Simulation summary

HfPo(001) slab (space group Fm-3m), t_film = 11.9 Å; r²SCAN+SOC; density of states within about 0.2 eV of the Fermi level: 0.823 states/eV per atom
Ti2Se(100) slab (space group C2/m), t_film = 6.9 Å; hybrid DFT (HSE06); density of states within about 0.2 eV of the Fermi level: 0.515 states/eV per atom
V2AlN (space group P63/mmc), (11-20) surface, 7.1 Å film; r²SCAN+D3(BJ); density of states within about 0.2 eV of the Fermi level: 0.723 states/eV per atom
AlMn2O6 (space group P-31m); DFT (PBEsol); density of states within about 0.2 eV of the Fermi level: 0.480 states/eV per atom; spin polarisation near the Fermi level: 100 %; shear modulus (Hill average): 122.1 GPa; Young's modulus (Hill average): 309.5 GPa; elastic constant C11: 408.4 GPa; elastic constant C12: 155.3 GPa
FeF2 (space group C2/m); WC (remark: not the ground state); density of states within about 0.2 eV of the Fermi level: 0.529 states/eV per atom; spin polarisation near the Fermi level: -100 %; largest spin moment on one atom: 3.661 μB; vs measured: FeF2 (P42/mnm): ordered moment = 4 μB (for Fe, 23 K)
GaAuMg6 (space group I4/mmm); DFT (PBEsol); density of states within about 0.2 eV of the Fermi level: 0.335 states/eV per atom
MnPtCuAl (space group F-43m), (110) surface, 4.2 Å film; hybrid DFT (HSE06) (remark: doubtful); density of states within about 0.2 eV of the Fermi level: 0.410 states/eV per atom; spin polarisation near the Fermi level: -15.63 %
Sr2Pd2Zn3 (space group C2/m), (110) surface, 11.4 Å film; hybrid DFT (HSE06); density of states within about 0.2 eV of the Fermi level: 0.397 states/eV per atom
NiCo3(111) slab (space group Pm-3m), t_film = 8.0 Å; DFT (r2SCAN); density of states within about 0.2 eV of the Fermi level: 0.878 states/eV per atom; largest spin moment on one atom: 2.017 μB
SnGa3Pd(010) slab (space group P2_1/m), t_film = 7.8 Å; DFT (r2SCAN); density of states within about 0.2 eV of the Fermi level: 0.262 states/eV per atom
RhTi2(110) slab (space group I4/mmm), t_film = 4.3 Å; vdW-DF-cx; density of states within about 0.2 eV of the Fermi level: 1.518 states/eV per atom
AlAu6MgBa2(10-10) slab (space group R-3m), t_film = 7.9 Å; hybrid DFT (HSE06); density of states within about 0.2 eV of the Fermi level: 0.300 states/eV per atom
Ni2ZrSi2 (space group P4/nmm); DFT (r2SCAN); density of states within about 0.2 eV of the Fermi level: 0.394 states/eV per atom
In2Se(0001) slab (space group P6_3/mmc), t_film = 11.3 Å; DFT (PBEsol); density of states within about 0.2 eV of the Fermi level: 0.392 states/eV per atom
PtTa4 (space group I4/m); hybrid DFT (HSE06); density of states within about 0.2 eV of the Fermi level: 0.559 states/eV per atom
AlCo2Zr2 (space group Immm); DFT (LDA); density of states within about 0.2 eV of the Fermi level: 0.957 states/eV per atom
paramontroseite VO2(100) slab, t_film = 4.6 Å; WC; density of states within about 0.2 eV of the Fermi level: 0.389 states/eV per atom; spin polarisation near the Fermi level: 99.94 %; largest spin moment on one atom: 1.029 μB
Pd3Te2 (space group Cmcm); DFT (LDA); density of states within about 0.2 eV of the Fermi level: 0.604 states/eV per atom
CoTi6S2(10-10) slab (space group P-62m), t_film = 17.3 Å; vdW-DF-cx; density of states within about 0.2 eV of the Fermi level: 0.781 states/eV per atom; spin polarisation near the Fermi level: 3.53 %; largest spin moment on one atom: 0.739 μB
Pu2Pt2In (space group P4/mbm), (100) surface, 7.6 Å film; DFT (r2SCAN) (remark: not the ground state); density of states within about 0.2 eV of the Fermi level: 1.157 states/eV per atom; spin polarisation near the Fermi level: 58.80 %; largest spin moment on one atom: 5.402 μB
NiPt6Co2 (space group Fmmm); r²SCAN+rVV10; density of states within about 0.2 eV of the Fermi level: 0.716 states/eV per atom; spin polarisation near the Fermi level: -51.35 %; largest spin moment on one atom: 2.263 μB
Al2GaNiPd2Hf3, slab model of the (010) surface, ~12 Å thick ({10-10} of the parent hexagonal lattice); MGGAC; density of states within about 0.2 eV of the Fermi level: 0.556 states/eV per atom
B1 AmP(110) slab, t_film = 8.0 Å; hybrid DFT (HSE06); density of states within about 0.2 eV of the Fermi level: 0.433 states/eV per atom; spin polarisation near the Fermi level: 100 %; largest spin moment on one atom: 5.982 μB
In2PdLa(001) slab (space group Cmcm), t_film = 7.5 Å; DFT (PBEsol); density of states within about 0.2 eV of the Fermi level: 0.824 states/eV per atom